First-principles data

r2SCAN+rVV10 gives NiTe3 in #164 a decomposition energy ΔE_d (compound minus competing phases) of 78 meV atom⁻¹ and a N(E_F) of 0.43 per eV per atom.
r2SCAN+rVV10 predicts that MgZn2BeTe4 in #82 has a modulus of rigidity of 23 GPa and a Young's modulus of 61 GPa.
r2SCAN+rVV10 gives LiMg2GaTe4 in I-42m a ρ_calc of 4.18 g/cc, a decomposition energy ΔE_d (compound minus competing phases) of 10 meV atom⁻¹ and a cohesive energy E_c of 3.15 eV/atom.
HSE06 gives LaBi2CuO4Br2 in #66 a ΔH_f of -1.7 eV/atom.
r²SCAN gives HfSnO4 in #51 a ΔH_f of -2.8 eV/atom.
r²SCAN predicts that FeCo5 in #65 has a ρ_calc of 8.73 g/cc, a decomposition energy ΔE_d (compound minus competing phases) of 6 meV atom⁻¹, a cohesive energy E_c of 4.78 eV/atom and a N(E_F) of 0.79 per eV per atom.
r2SCAN+rVV10 predicts that SeO2 in #26 has an E_ST (hole) of 0.42 eV and a self-trapped hole level depth of 1.29 eV.
r²SCAN predicts that Ta3Re3O in #227 has a modulus of rigidity of 83 GPa and a Young's modulus of 228 GPa.
r²SCAN predicts that MgB10N10 in #156 has a ΔH_f of -1.1 eV/atom.
r²SCAN predicts that Na8Bi3Nb4SbO24 (0001) in #146 has a surface energy per unit area of 0.4 J/m2.
RPBE predicts that Th4MnFe3Si4 (001) in #111 has a ΔE_N (RPBE) of -0.79 eV.
r²SCAN gives the (001) surface of Na4Hf3Ti9N16 in Pm a surface energy per unit area of 1.1 J/m2.
r²SCAN gives Ta7Ni18Pd3 in P21/m a ρ_calc of 12.52 g/cc, a decomposition energy ΔE_d (compound minus competing phases) of 42 meV atom⁻¹, a cohesive energy E_c of 5.74 eV/atom and a N(E_F) of 0.59 per eV per atom.
r²SCAN gives GdY17Ga6O36 in P1 a ρ_calc of 5.55 g/cc, a decomposition energy ΔE_d (compound minus competing phases) of 2 meV atom⁻¹ and a cohesive energy E_c of 6.67 eV/atom.
HSE06 predicts that AgCuGaBS4 in #7 has a theoretical smallest direct gap of 2.96 eV.
PBEsol gives Hf2ZrPbB5 in #187 a modulus of rigidity of 108 GPa and a Young's modulus of 257 GPa.